First-principles data

Task: estimate the EAM (force field) result for Co1 Fe1 (C2/m, No. 12) (+3% uniaxial deformation along [010]).
Answer: energy relative to the unstrained cell 5.543 meV/atom and uniaxial stress, positive in tension 5.377 GPa

Q: What does AM05 give for K1 O6 Ti2 Y1 (P4/mmm, No. 123) (under 3 GPa pressure)?
A: The hole mass (harmonic mean over directions) is 1.401 m_e.

Q: What does PBE give for H1 Li1 O6 Ta2 (R3, No. 146) (remark: without LO-TO splitting)?
A: The highest zone-center phonon is 1233 cm-1.

Task: estimate the PBEsol result for Co2 Ge1 Ni2 Si3 (Pm, No. 6) (+3% (001) biaxial strain, out-of-plane dimension fixed).
Answer: density of states within about 0.2 eV of the Fermi level 0.416 states/eV per atom

Q: What does PBE give for WC-type niobium nitride (+1.5% (11-20) biaxial strain, out-of-plane dimension fixed)?
A: The calculated band gap is 0.0 eV.
Experimentally, unstrained NbN (phase not stated) has a band gap of 0 eV (a metal, no gap).

Task: estimate the PBEsol result for sodium chromite (C2/m, No. 12) ((001)-plane biaxial strain: -3%).
Answer: volume 10 Å³/atom

Task: estimate the r2SCAN result for a two-dimensional structure of Hf1 S1 Se1 (+0.8% equibiaxial in-plane strain).
Answer: mean distance to the nearest neighbour 2.589 Å, height between the outermost atoms 3.162 Å, shortest distance from Se to its first shell of neighbours 2.669 Å and longest distance from Se to its first shell of neighbours 2.675 Å

Q: What does PBE give for Al5 N6 Y1 (R32, No. 155) (in the unit cell of ScAl5N6)?
A: The mean distance to the nearest neighbour is 1.917 Å and the mean distance from the Y site to its 5 nearest neighbours is 2.194 Å.

Q: What does r2SCAN give for ZnV2O4 (I41/a)?
A: The magnetic moment is 0.6 μB/atom.

Q: What does r2SCAN+D3(BJ) give for antimony sulfide (R-3m, No. 166) (+2.4% (0001) biaxial strain, out-of-plane dimension fixed)?
A: The energy relative to the unstrained cell is 10.84 meV/atom and the mean in-plane stress, positive in tension is 2.896 GPa.

Q: What does PBEsol give for PbMgS2 (P3m1)?
A: The electron effective mass is 0.47 m_e.

Task: estimate the HSE06@PBE result for Al2 Ga1 In1 O6 (R3, No. 146).
Answer: calculated smallest direct gap 4.765 eV

Q: What does PBE give for Mg1 Sc2 Tl1 (Fm-3m, No. 225)?
A: The volume is 23 Å³/atom.

Task: estimate the PBE result for lithium nickel vanadate (Cmcm, No. 63).
Answer: volume 11 Å³/atom

Q: What does PBE give for Co4 Ge1 Mn2 Sb1 (R-3m, No. 166) ((0001)-plane biaxial strain: -2%)?
A: The density of states within about 0.2 eV of the Fermi level is 0.315 states/eV per atom, the spin polarisation near the Fermi level is 51.06 % and the largest spin moment on one atom is 3.425 μB.

Task: estimate the PBE result for ordered Cd0.25Zn0.75S (P3m1, No. 156) ((10-10)-plane biaxial strain: +1.5%) (remark: without LO-TO splitting).
Answer: highest zone-center phonon 316 cm-1

Q: What does PW91 give for Be1 Cd3 S2 Se2 (P3m1, No. 156) ((11-20)-plane biaxial strain: -0.5%)?
A: The calculated smallest direct gap is 0.932 eV.

Q: What does PBEsol give for La1 O9 Sb3 (C2221, No. 20) (remark: doubtful)?
A: The hole mass (harmonic mean over directions) is 3.689 m_e.

Q: What does LAK give for W2TeO9 (P4/mmm) (+2% biaxial strain in the (001) plane)?
A: The volume is 14 Å³/atom.

Task: estimate the r2SCAN+rVV10 result for strontium peroxide (I4/mmm, No. 139).
Answer: shear modulus (Hill average) 51.75 GPa, Young's modulus (Hill average) 130.7 GPa, elastic constant C11 182.8 GPa, elastic constant C12 74.82 GPa and elastic constant C13 41.65 GPa

Q: What does HSE06@PBE give for Ga2AlP3 (P3m1) (+1.2% uniaxial strain along [1-100])?
A: The calculated band gap is 2.2 eV.

Q: What does PBE+U give for Co1 Li1 O1 Se1 (R3m, No. 160) (remark: without LO-TO splitting)?
A: The highest zone-center phonon is 427 cm-1.

Task: estimate the vdW-DF result for Se2 Te4 Ti3 (P3m1, No. 156) (remark: doubtful: it includes the strain energy of another functional's geometry).
Answer: formation energy -0.8 eV/atom

Task: estimate the rev-vdW-DF2 result for tetraindium triselenide (R-3m, No. 166).
Answer: volume 27 Å³/atom